First-principles data

| Crystal | Space group | System | Functional | Result |
|---|---|---|---|---|
| Mg3Rh2Cu2CdSb4 | Pm | (011) surface | r2SCAN+rVV10 | specific surface energy 1.16 J m-2 |
| tetragonal CsBaSb | P4/nmm, no. 129 | - | HSE06+D3 | computed smallest direct gap 1.78 eV; computed band gap with SOC 1.66 eV; mass per unit volume 4.44 g/cm³; formation energy ΔEcp relative to the most competing phases 64 meV/atom |
| Ga3AlSbAs3 | Pmm2 | - | HSE06 | computed smallest direct gap 1.08 eV; computed band gap with SOC 0.99 eV; mass per unit volume 4.97 g/cm³; formation energy ΔEcp relative to the most competing phases 23 meV/atom |
| orthorhombic NaLiTe | Pnma, no. 62 | - | r2SCAN+rVV10 | mass per unit volume 3.62 g/cm³; formation energy ΔEcp relative to the most competing phases -25 meV/atom; atomization energy per atom 2.92 eV/atom |